Simulation summary

1T-PtSe2 (P-3m1), V substituting for Pt, 1 in 9 by PET-OMat-S (machine-learned potential) (remark: doubtful: it includes the strain energy of another functional's geometry) => substitution energy -0.02 eV
Cr3C2 (R-3c), W substituting for Cr, 1 in 24 by PET-OMat-S (machine-learned potential) => substitution energy 0.32 eV